Calculated properties

CrBr3, sheet / HSEsol / E_vac − E_VBM: 7.7 eV
Sn3ZnO4, two-dimensional crystal, +3% biaxial strain in its plane / DFT-PBE (remark: doubtful) / E_vac − E_VBM: 4.9 eV
In4TeSeS2, sheet / HSE06@PBE (remark: doubtful) / E_vac − E_VBM: 6.3 eV
tungsten ditelluride (WTe2), two-dimensional crystal, +1% biaxial strain in its plane / optB86b-vdW / E_vac − E_VBM: 4.9 eV
AgBiCl4, two-dimensional crystal, +4% uniaxial strain along a shortest lattice vector / DFT-r2SCAN / E_vac − E_VBM: 6.5 eV
WMoS4, two-dimensional crystal, +3% uniaxial strain in its plane, at right angles to a shortest lattice vector / DFT-PBEsol / E_vac − E_VBM: 5.9 eV
Ge4P2BrCl, two-dimensional crystal / DFT-r2SCAN (remark: doubtful) / E_vac − E_VBM: 5.5 eV
W2S3Se, two-dimensional crystal, -1% uniaxial strain in its plane, at right angles to a shortest lattice vector / DFT-HSE06 (remark: doubtful) / E_vac − E_VBM: 5.7 eV
PbZnSe2, two-dimensional crystal, +3% biaxial strain in its plane / DFT-PBE (remark: doubtful) / E_vac − E_VBM: 6.1 eV
WSSe, two-dimensional crystal, +1.5% biaxial strain in its plane / PBE0@PBE (remark: doubtful) / E_vac − E_VBM: 5.7 eV
GaP, sheet, on the lattice of GaAs / DFT (LDA) / E_vac − E_VBM: 5.6 eV
SnGeSb4Te8, two-dimensional crystal / DFT (LDA) / E_vac − E_VBM: 4.7 eV
WMoO6, sheet, +3% biaxial strain in its plane / rVV10 (remark: doubtful) / E_vac − E_VBM: 9.1 eV
ZrTi3S8, two-dimensional crystal / DFT-PBEsol / E_vac − E_VBM: 5.9 eV
TiHf2S4Se2, sheet / DFT-HSE06 / E_vac − E_VBM: 6.3 eV
GeSSe, two-dimensional crystal / DFT-r2SCAN (remark: doubtful) / E_vac − E_VBM: 6.0 eV